Simulation summary

| crystal | symmetry | case | theory | remark | result | experiment |
|---|---|---|---|---|---|---|
| Sr2Pd | Pnma, orthorhombic | (100)-oriented surface | DFT-r2SCAN | - | surface energy 0.41 J/m² | - |
| corundum-type Mg4Ta2O9 | - | temperature: 300 | DFT-HSE06 | - | lattice thermal conductivity in its best direction at 300 K by the Boltzmann equation in HSE06 8.01 W/(m K); mean lattice thermal conductivity with one isotope of each element at 300 K by the Boltzmann equation in HSE06 7.33 W/(m K); share of the heat-carrying phonons' scattering that is by four-phonon collisions at 300 K by the Boltzmann equation in HSE06 4.4 %; free path beyond which half of the heat is carried at 300 K by the Boltzmann equation in HSE06 58.5 nm; lattice thermal conductivity along a at 300 K by the Boltzmann equation in HSE06 6.92 W/(m K); lattice thermal conductivity along b at 300 K by the Boltzmann equation in HSE06 6.92 W/(m K) | - |
| alpha-AlF3 | - | temperature: 300 | Boltzmann equation in r²SCAN | - | mean lattice thermal conductivity at 300 K by the Boltzmann equation in r2SCAN 20.70 W/(m K); lattice thermal conductivity in r2SCAN at 300 K in the worst direction 18.2 W/(m K); ratio of the best direction's lattice thermal conductivity to the worst's at 300 K by the Boltzmann equation in r2SCAN 1.41; mean width of the phonons, as a share of their frequency, at 300 K by the Boltzmann equation in r2SCAN 1.03 %; share of the lattice thermal conductivity that is tunnelling between modes at 300 K by the Boltzmann equation in r2SCAN 2.53 % | AlF3 (phase not stated): thermal conductivity = 0.31 W/(m K) (cross-plane, 0.194-0.544 um film on sapphire) |
| CoMoTe4 | P3m1, trigonal | spin-orbit: if heavy | Eliashberg theory (on r²SCAN's linear response, with PBEsol's spin-orbit correction) | - | coherence length without defects in r2SCAN, with any correction for spin-orbit coupling 91 nm; spread of the superconducting gap over the Fermi surface in r2SCAN, with any correction for spin-orbit coupling 4 %; product of λ and the phonons' mean square energy in r2SCAN, with any correction for spin-orbit coupling 133 meV² | - |
| Gd8Sc8W7TeO48 | P1, triclinic | - | DFT-HSE06 | - | theoretical band gap 3.37 eV | - |
| MgNiO2 | P4/mmm, tetragonal | temperature: 300, grain: 20 | r²SCAN+U | without scattering by spins | lattice thermal conductivity in its best direction at 300 K by the Boltzmann equation in r2SCAN+U 46.74 W/(m K); mean lattice thermal conductivity with one isotope of each element at 300 K by the Boltzmann equation in r2SCAN+U 47.97 W/(m K); lattice thermal conductivity along a at 300 K by the Boltzmann equation in r2SCAN+U 46.74 W/(m K); lattice thermal conductivity along b at 300 K by the Boltzmann equation in r2SCAN+U 46.74 W/(m K); lattice thermal conductivity along c at 300 K by the Boltzmann equation in r2SCAN+U 42.57 W/(m K) | - |
| monoclinic GaTe | C2/m, monoclinic | - | perturbation theory (r²SCAN) | - | electronic permittivity, as AMSET was given it 8.7 | - |
| Ag2Ge2Sb2Se5S | Pc, monoclinic | - | DFT-r2SCAN | - | volume 25.3 Å³ per atom | - |
| RaBr2 | Fm-3m | - | r²SCAN, without spin-orbit coupling, over all directions | - | mean electron mass 0.33 electron masses | - |
| CuHg2AlS4 | I-4 | - | DFT-r2SCAN | - | lattice thermal conductivity in its best direction at 300 K by the Boltzmann equation in r2SCAN 0.91 W/(m K) | - |
| LuCuO3 | Pnma, orthorhombic | - | r²SCAN+U | - | shear modulus 88 GPa; Young's modulus 231 GPa | - |
| Na2BaO | P4/nmm, tetragonal | (110)-oriented surface | DFT-r2SCAN | - | work function 2.14 eV | - |
| GdAgTi2O6 | Pmc2_1, orthorhombic | - | DFT-r2SCAN | - | shear modulus 70 GPa; Young's modulus 185 GPa | - |
| InAlO3 | C2/m, monoclinic | - | DFT-r2SCAN | - | bulk modulus 163 GPa | - |
| CuBe2BS4 | P-42m, tetragonal | (110)-oriented surface | DFT-r2SCAN | - | surface energy 0.45 J/m² | - |
| AgNbO3 | Pmc2_1, orthorhombic | (011)-oriented surface | DFT-r2SCAN | - | surface energy 0.80 J/m² | - |
| GaAlTe2 | R3m, rhombohedral | temperature: 600, bands: hse06, carriers: electrons, doping: 19 | strained cells' stresses (r²SCAN+rVV10) | - | longitudinal modulus, as AMSET was given it 49 GPa | - |
| HgSn6 | Cmcm | - | r²SCAN+rVV10 | - | net moment 0.00 μB per atom | - |
| LiCaCuSiS4 | I-4 | - | DFT-r2SCAN | - | volume 19.3 Å³ per atom | - |
| Ba3PdO4 | Immm | - | r²SCAN+rVV10 | - | density 6.71 g/cm³; energy above competing phases -10 meV/atom; cohesive energy 5.23 eV/atom | - |
| BaAg2 | P6/mmm | - | r²SCAN+rVV10 | - | net moment 0.00 μB per atom | - |
| KLiO2 | P6_3/mmc, hexagonal | (10-11)-oriented surface | DFT-r2SCAN | - | ionization potential 2.65 eV | - |
| ScMo2O6 | P2_1, monoclinic | - | DFT-HSE06 | - | free path beyond which half of the heat is carried at 300 K by the Boltzmann equation in HSE06 54.5 nm; share of the heat-carrying phonons' scattering that is by four-phonon collisions at 300 K by the Boltzmann equation in HSE06 4.1 % | - |
| Na2LiTaNb2O6 | R3m | (0001) surface | DFT-r2SCAN | may be polar | surface energy 1.13 J/m² | - |
| RhVO4 | Imma, orthorhombic | - | r²SCAN+U | - | net moment 0.00 μB per atom | - |
| BaOs2B2 | I4/mmm, tetragonal | - | DFT-r2SCAN | - | energy of formation -0.26 eV per atom | - |
| AgInTeSe | I212121 | - | r²SCAN+D4 | - | density 5.83 g/cm³; energy above competing phases 12 meV/atom | - |
| LiPtRhO4 | Imma, orthorhombic | - | DFT-r2SCAN | - | energy of formation -1.14 eV per atom | - |
| YCCl | C2/m | - | DFT-r2SCAN | - | volume 20.5 Å³ per atom | - |
| Ba3La2Ge2Se4 | R-3m | - | DFT-PBEsol | - | energy of formation -1.69 eV per atom | - |
| cubic double perovskite Ba2ScTaO6 | - | - | r²SCAN, of the electrons alone, at long wavelengths | - | birefringence 0.000; refractive index 2.134 | - |
| BaPt2S3 | P41212 | - | DFT-HSE06 | - | theoretical band gap 2.07 eV | - |